Simulation summary

Calculations on tetragonal platinum(II) sulfide (temperature: 300, mass of: S, mass: 195.0) with Boltzmann equation in r2SCAN, with S's mass set to 195 yield a directionally averaged κL at 300 K from the r2SCAN phonon BTE with one element's mass altered of 32.19 W/m-K, a lattice thermal conductivity along the most conductive direction at 300 K (BTE, r2SCAN, atomic mass of one element changed) of 33.67 W/m-K, a r2SCAN BTE phonon thermal conductivity κph in the direction of poorest heat conduction at 300 K, with one element assigned a different mass of 29.23 W/m-K, a ratio of κph along the most conductive direction to that along the least conductive at 300 K with one element assigned a different mass (Boltzmann transport, r²SCAN meta-GGA) of 1.15, a κ_lat (avg., isotopically pure, 300 K, r2SCAN-BTE, mass of one element modified) of 32.72 W/m-K and a mean relative phonon linewidth at 300 K (BTE, r2SCAN, one element's mass changed) of 0.32 %. Calculations on magnesium metagermanate ilmenite (temperature: 300, grain: 20, mass of: Mg, mass: 6.9) with Boltzmann equation in r2SCAN+rVV10, with Mg's mass set to 6.9 yield a directionally averaged κL at 300 K from the r2SCAN phonon BTE with one element's mass altered of 22.28 W/m-K, a lattice thermal conductivity along the most conductive direction at 300 K (BTE, r2SCAN, atomic mass of one element changed) of 24.01 W/m-K, a r2SCAN BTE phonon thermal conductivity κph in the direction of poorest heat conduction at 300 K, with one element assigned a different mass of 18.81 W/m-K, a ratio of κph along the most conductive direction to that along the least conductive at 300 K with one element assigned a different mass (Boltzmann transport, r²SCAN meta-GGA) of 1.28, a κ_lat (avg., isotopically pure, 300 K, r2SCAN-BTE, mass of one element modified) of 22.93 W/m-K and a mean relative phonon linewidth at 300 K (BTE, r2SCAN, one element's mass changed) of 1.04 %. With Boltzmann equation in r2SCAN+rVV10, with Ga's mass set to 200, we obtain for Ga1 Pr3 Te2 (#12) (temperature: 300, mass of: Ga, mass: 200.0) (remark: without scattering by electrons; metallic, and in good metals electrons carry most of the heat; the lattice part leaves out scattering by electrons, so may be too high) a directionally averaged κL at 300 K from the r2SCAN phonon BTE with one element's mass altered of 8.98 W/m-K, a lattice thermal conductivity along the most conductive direction at 300 K (BTE, r2SCAN, atomic mass of one element changed) of 10.47 W/m-K, a r2SCAN BTE phonon thermal conductivity κph in the direction of poorest heat conduction at 300 K, with one element assigned a different mass of 7.77 W/m-K, a ratio of κph along the most conductive direction to that along the least conductive at 300 K with one element assigned a different mass (Boltzmann transport, r²SCAN meta-GGA) of 1.35, a κ_lat (avg., isotopically pure, 300 K, r2SCAN-BTE, mass of one element modified) of 9.24 W/m-K and a r2SCAN phonon thermal conductivity in the a direction at 300 K from Boltzmann transport theory with one element's mass artificially altered of 10.03 W/m-K. With Boltzmann equation in r2SCAN, with Ga's mass set to 27, we obtain for Ga2SiO5 (P-1) (temperature: 300, grain: 20, mass of: Ga, mass: 27.0) a directionally averaged κL at 300 K from the r2SCAN phonon BTE with one element's mass altered of 11.19 W/m-K, a lattice thermal conductivity along the most conductive direction at 300 K (BTE, r2SCAN, atomic mass of one element changed) of 12.95 W/m-K, a r2SCAN BTE phonon thermal conductivity κph in the direction of poorest heat conduction at 300 K, with one element assigned a different mass of 9.67 W/m-K, a ratio of κph along the most conductive direction to that along the least conductive at 300 K with one element assigned a different mass (Boltzmann transport, r²SCAN meta-GGA) of 1.34, a κ_lat (avg., isotopically pure, 300 K, r2SCAN-BTE, mass of one element modified) of 11.22 W/m-K and a mean relative phonon linewidth at 300 K (BTE, r2SCAN, one element's mass changed) of 1.45 %. Calculations on Ca5 Cr1 N5 (#12) (temperature: 300, mass of: Ca, mass: 87.6) with Boltzmann equation in r2SCAN+rVV10, with Ca's mass set to 87.6 yield a directionally averaged κL at 300 K from the r2SCAN phonon BTE with one element's mass altered of 3.48 W/m-K, a lattice thermal conductivity along the most conductive direction at 300 K (BTE, r2SCAN, atomic mass of one element changed) of 4.13 W/m-K, a r2SCAN BTE phonon thermal conductivity κph in the direction of poorest heat conduction at 300 K, with one element assigned a different mass of 2.41 W/m-K, a ratio of κph along the most conductive direction to that along the least conductive at 300 K with one element assigned a different mass (Boltzmann transport, r²SCAN meta-GGA) of 1.71, a κ_lat (avg., isotopically pure, 300 K, r2SCAN-BTE, mass of one element modified) of 3.50 W/m-K and a mean relative phonon linewidth at 300 K (BTE, r2SCAN, one element's mass changed) of 2.48 %. With Boltzmann equation in r2SCAN, with Na's mass set to 137.3, we obtain for N5 Na3 Si3 (#2) (temperature: 300, mass of: Na, mass: 137.3) a directionally averaged κL at 300 K from the r2SCAN phonon BTE with one element's mass altered of 3.83 W/m-K, a lattice thermal conductivity along the most conductive direction at 300 K (BTE, r2SCAN, atomic mass of one element changed) of 4.48 W/m-K, a r2SCAN BTE phonon thermal conductivity κph in the direction of poorest heat conduction at 300 K, with one element assigned a different mass of 2.83 W/m-K, a ratio of κph along the most conductive direction to that along the least conductive at 300 K with one element assigned a different mass (Boltzmann transport, r²SCAN meta-GGA) of 1.58, a κ_lat (avg., isotopically pure, 300 K, r2SCAN-BTE, mass of one element modified) of 3.86 W/m-K and a mean relative phonon linewidth at 300 K (BTE, r2SCAN, one element's mass changed) of 1.35 %. Calculations on matlockite-type barium fluorochloride (#129) (temperature: 300, mass of: Cl, mass: 79.9) with Boltzmann equation in r2SCAN, with Cl's mass set to 79.9 yield a directionally averaged κL at 300 K from the r2SCAN phonon BTE with one element's mass altered of 2.88 W/m-K, a lattice thermal conductivity along the most conductive direction at 300 K (BTE, r2SCAN, atomic mass of one element changed) of 3.15 W/m-K, a r2SCAN BTE phonon thermal conductivity κph in the direction of poorest heat conduction at 300 K, with one element assigned a different mass of 2.33 W/m-K, a ratio of κph along the most conductive direction to that along the least conductive at 300 K with one element assigned a different mass (Boltzmann transport, r²SCAN meta-GGA) of 1.35, a κ_lat (avg., isotopically pure, 300 K, r2SCAN-BTE, mass of one element modified) of 2.93 W/m-K and a mean relative phonon linewidth at 300 K (BTE, r2SCAN, one element's mass changed) of 2.16 %. With Boltzmann equation in r2SCAN+rVV10, with As's mass set to 31, we obtain for CrAsSe3 (C2/m) (temperature: 300, mass of: As, mass: 31.0) (remark: without scattering by spins) a directionally averaged κL at 300 K from the r2SCAN phonon BTE with one element's mass altered of 5.16 W/m-K, a lattice thermal conductivity along the most conductive direction at 300 K (BTE, r2SCAN, atomic mass of one element changed) of 7.42 W/m-K, a r2SCAN BTE phonon thermal conductivity κph in the direction of poorest heat conduction at 300 K, with one element assigned a different mass of 1.06 W/m-K, a ratio of κph along the most conductive direction to that along the least conductive at 300 K with one element assigned a different mass (Boltzmann transport, r²SCAN meta-GGA) of 7.03, a κ_lat (avg., isotopically pure, 300 K, r2SCAN-BTE, mass of one element modified) of 5.23 W/m-K and a r2SCAN phonon thermal conductivity in the a direction at 300 K from Boltzmann transport theory with one element's mass artificially altered of 2.05 W/m-K. With Boltzmann equation in r2SCAN, with Ge's mass set to 28.1, we obtain for ordered Ge0.5Si0.5S2 (#82) (temperature: 300, mass of: Ge, mass: 28.1) a directionally averaged κL at 300 K from the r2SCAN phonon BTE with one element's mass altered of 11.06 W/m-K, a lattice thermal conductivity along the most conductive direction at 300 K (BTE, r2SCAN, atomic mass of one element changed) of 12.97 W/m-K, a r2SCAN BTE phonon thermal conductivity κph in the direction of poorest heat conduction at 300 K, with one element assigned a different mass of 10.10 W/m-K, a ratio of κph along the most conductive direction to that along the least conductive at 300 K with one element assigned a different mass (Boltzmann transport, r²SCAN meta-GGA) of 1.28, a κ_lat (avg., isotopically pure, 300 K, r2SCAN-BTE, mass of one element modified) of 11.25 W/m-K and a mean relative phonon linewidth at 300 K (BTE, r2SCAN, one element's mass changed) of 0.70 %. Calculations on silver indium sulfide (#115) (temperature: 300, mass of: Ag, mass: 63.5) with Boltzmann equation in r2SCAN, with Ag's mass set to 63.5 yield a directionally averaged κL at 300 K from the r2SCAN phonon BTE with one element's mass altered of 1.68 W/m-K, a lattice thermal conductivity along the most conductive direction at 300 K (BTE, r2SCAN, atomic mass of one element changed) of 1.91 W/m-K, a r2SCAN BTE phonon thermal conductivity κph in the direction of poorest heat conduction at 300 K, with one element assigned a different mass of 1.22 W/m-K, a ratio of κph along the most conductive direction to that along the least conductive at 300 K with one element assigned a different mass (Boltzmann transport, r²SCAN meta-GGA) of 1.56, a κ_lat (avg., isotopically pure, 300 K, r2SCAN-BTE, mass of one element modified) of 1.69 W/m-K and a mean relative phonon linewidth at 300 K (BTE, r2SCAN, one element's mass changed) of 4.23 %. Calculations on Cu2 Hg1 S3 Sn1 Te1 (#8) (temperature: 300, mass of: Hg, mass: 69.7) with Boltzmann equation in r2SCAN, with Hg's mass set to 69.7 (remark: without scattering by electrons) yield a directionally averaged κL at 300 K from the r2SCAN phonon BTE with one element's mass altered of 2.51 W/m-K, a lattice thermal conductivity along the most conductive direction at 300 K (BTE, r2SCAN, atomic mass of one element changed) of 2.81 W/m-K, a r2SCAN BTE phonon thermal conductivity κph in the direction of poorest heat conduction at 300 K, with one element assigned a different mass of 2.08 W/m-K, a ratio of κph along the most conductive direction to that along the least conductive at 300 K with one element assigned a different mass (Boltzmann transport, r²SCAN meta-GGA) of 1.35, a κ_lat (avg., isotopically pure, 300 K, r2SCAN-BTE, mass of one element modified) of 2.53 W/m-K and a r2SCAN phonon thermal conductivity in the a direction at 300 K from Boltzmann transport theory with one element's mass artificially altered of 2.64 W/m-K. Calculations on CdInPS (R3m) (temperature: 300, mass of: S, mass: 12.0) with Boltzmann equation in r2SCAN, with S's mass set to 12 yield a directionally averaged κL at 300 K from the r2SCAN phonon BTE with one element's mass altered of 19.84 W/m-K, a lattice thermal conductivity along the most conductive direction at 300 K (BTE, r2SCAN, atomic mass of one element changed) of 20.00 W/m-K, a r2SCAN BTE phonon thermal conductivity κph in the direction of poorest heat conduction at 300 K, with one element assigned a different mass of 19.52 W/m-K, a ratio of κph along the most conductive direction to that along the least conductive at 300 K with one element assigned a different mass (Boltzmann transport, r²SCAN meta-GGA) of 1.02, a κ_lat (avg., isotopically pure, 300 K, r2SCAN-BTE, mass of one element modified) of 20.49 W/m-K and a mean relative phonon linewidth at 300 K (BTE, r2SCAN, one element's mass changed) of 0.80 %.